{"formula": "F-terminated Si(100)-(2×1) (one F per dimer atom)", "case": "one impact of a neutral 25 eV Kr atom, polar angle 0°, aim 0.1 Å from highest Si, trajectory clearing F at 1.5 Å above the top by 0.59 Å and Si at the top by 0.10 Å, T_slab = 0 K", "xc": "r2SCAN molecular dynamics", "remark": "not checked against measurements; one trajectory, not a mean", "kinetic energy of the scattered Kr [eV]": 1.23, "ratio of outgoing to incoming kinetic energy for scattered krypton [%]": 4.9, "off-normal exit angle of the reflected Kr projectile [°]": 16, "total scattering angle of reflected Kr with respect to the incident beam direction [°]": 164}